Crystal	Space group	Theory	Remark	Result
BiAg3S3	R-3	r2SCAN	-	theoretical least direct gap 1.21 eV; theoretical band gap with spin-orbit coupling 0.81 eV
Ru5MnV6	Immm	r2SCAN	-	states at the Fermi level per eV per atom of its element (V 3d) 1.15; states at the Fermi level per eV per atom of its element (Mn 3d) 0.73; states at the Fermi level per eV per atom of its element (Ru 4d) 0.60
Bi2AgNaS4	I-4m2	r2SCAN	-	electron mass (in the ab plane) 0.15 m_e; electron mass (along c) 1.8 m_e
Ru3NiY2	R-3m	r2SCAN	-	volume 17.0 Å³/atom
AlPtPdY	P6_3mc	r2SCAN	-	electrons per atom (filled shells, Y 4d) 2.0; band centre from the Fermi level (filled shells, Y 4d) -2.76 eV; electrons per atom (filled shells, Pd 4d) 9.3; band centre from the Fermi level (filled shells, Pd 4d) -3.41 eV; electrons per atom (filled shells, Pt 5d) 9.0; band centre from the Fermi level (filled shells, Pt 5d) -3.69 eV
NpCuPb2O6	C2/m	r2SCAN	-	nearest neighbours (Np–O) 1.92 Å; nearest neighbours (Cu–O) 1.97 Å; nearest neighbours (Pb–O) 2.53 Å
AlPd4Mn	C2/m	r2SCAN	-	energy of formation -0.61 eV/atom
Al4NiBa	Cmcm	r2SCAN	-	permittivity at 633 nm (ε1) -4.8; permittivity at 633 nm (ε2) 23
TiPuO5	C2/m	r2SCAN	-	electron density of states mass 20 m_e; effective density of conduction states at 300 K 2.3e+21 per cm³; distance to the next conduction band of its spin 0.41 eV; hole mass 5.7 m_e; hole density of states mass 12 m_e; effective density of valence states at 300 K 1.1e+21 per cm³
Ni9HfSi2	P4/mmm	r2SCAN	metallic, and in good metals electrons carry most of the heat	bulk over shear modulus 2.20; longitudinal sound speed 6.15 km/s; transverse sound speed 3.27 km/s; mean sound speed 3.65 km/s; Debye temperature 487 K; minimum lattice thermal conductivity 1.4 W/(m K)
AuK5O2I2	Pbam	r2SCAN+rVV10	-	elastic constant (C44) 16.1 GPa; elastic constant (C55) 15.9 GPa; elastic constant (C66) 20.9 GPa
Zn5PtLa6	Cmmm	r2SCAN	metallic, and in good metals electrons carry most of the heat	bulk over shear modulus 2.34; longitudinal sound speed 3.49 km/s; transverse sound speed 1.82 km/s; mean sound speed 2.04 km/s; Debye temperature 205 K; minimum lattice thermal conductivity 0.45 W/(m K)